Computed values

ZrNiSi3 (P2/m, #10)
functional: AM05
remark: doubtful: it includes the strain energy of another functional's geometry
ΔHf: -0.73 eV per atom